When WRu3 (Pmm2) is calculated with r²SCAN, the unscreened Drude plasma energy is 6.54 eV, the minimum unscreened plasma energy over polarizations is 6.02 eV, the lowest volume plasmon energy E_p is 10.76 eV, the plasmonic figure of merit −ε′/ε″ at 633 nm is 0.01, the fraction of incident sunlight absorbed by an opaque specimen is 31 % and the visible light transmittance of a 10 nm film is 10 %.
We ran r²SCAN on monoclinic Sr2GaNbO6 (C2/m) and found that its distance to the convex hull is 0.0 meV per atom, its cohesive energy (E_coh) is 5.97 eV/atom and its mass density is 5.87 g/cm³.
We ran r2SCAN shifted to the HSE06 gap on rhombohedral La2ZnPdO6 (R-3) and found that its ordinary refractive index at 589 nm is 2.65 and its c-axis refractive index at 589 nm is 2.56.
When tetragonal Sr2Pd4ZnIn3 (P-4m2) is calculated with r²SCAN, the electron occupation of the 4d subshell per palladium atom is 9.5, the palladium 4d band centre (filled states only, Fermi level at zero) is -3.03 eV, the electron occupation of the 3d subshell per zinc atom is 10, the zinc 3d band centre (filled states only, Fermi level at zero) is -7.24 eV, the electron occupation of the 5s subshell per indium atom is 1.4 and the indium 5s band centre (filled states only, Fermi level at zero) is -5.74 eV.
When monoclinic NaEuO2 (C2/c) is calculated with r²SCAN, the magnetic moment is 1.50 Bohr magnetons per atom.
When tetragonal Zr2Se (P4/nmm) is calculated with r²SCAN, the reflection dip wavelength λ_dip is 390 nm and the reflectivity at the dip wavelength is 37 %.
We ran r2SCAN shifted to the HSE06 gap on tetragonal SrEuH2Cl2 (P4mm) and found that its long-wavelength limit of the optical refractive index n_∞ is 1.87, its electronic contribution to the dielectric constant is 3.48, its real refractive index (589 nm) is 1.92, its long-wavelength birefringence is 0.025, its birefringence Δn at 589 nm is 0.037 and its direct absorption edge (α = 1 μm⁻¹) is 2.79 eV.
When Sn-119 Mossbauer data on orthorhombic BaGa2Sn4 (Cmmm) is calculated with r²SCAN, the site-averaged isomer shift δ_IS (CaSnO3 or SnO2 reference) is 2.44 mm/s.